Q: What does rev-vdW-DF2 give for trigonal Pb4C3Ge (No. 156)?
A: The density of states within about 0.2 eV of the Fermi energy is 0.289 states/eV per atom.

Q: What does LDA+SOC give for tetragonal WSi2 (No. 139) (+1.2% uniaxial strain along [110])?
A: The density of states within about 0.2 eV of the Fermi energy is 0.087 states/eV per atom.

Q: What does PW91 give for Ba2Ag2PSb (P-6m2) (on the lattice of Ba2Ag2PAs) (remark: doubtful)?
A: The density of states within about 0.2 eV of the Fermi energy is 0.106 states/eV per atom.

Q: What does vdW-DF-cx give for orthorhombic Zr2NbN3 (No. 71)?
A: The density of states within about 0.2 eV of the Fermi energy is 0.357 states/eV per atom.